Computed values

Calculations on aqueous [V(H3SiO4)(H2O)5]²⁺ (octahedral, triplet, ligand bound by 1 O, protonated at O ×3; ligand, in any protonation state: silicate) with ωB97M-V/SMD//B3LYP-D4 with no outer waters yield a partial charge on V from IAO population analysis of 1.52 e, a H3SiO4 ligand group charge from intrinsic atomic orbital analysis of -0.42 e, an average intrinsic atomic orbital (IAO) charge per coordinated water molecule of 0.18 e, a most positive H atomic charge (IAO) of 0.451 e and a spin population on V of 1.97. Calculations on [VO(C6H4O2)(OH)2(H2O)]− in water (distorted octahedral, singlet, ligand bound by 2 phenolic O; ligand, in any protonation state: catecholate) with ωB97M-V/SMD//B3LYP-D4 with no outer waters yield a partial charge on V from IAO population analysis of 1.47 e, a net IAO charge of the catecholate ligand of -1.15 e, an IAO charge per coordinated OH group (avg.) of -0.42 e, an O(oxo) IAO charge of -0.53 e, a q_IAO(H2O ligand) of 0.05 e and a most positive H atomic charge (IAO) of 0.415 e.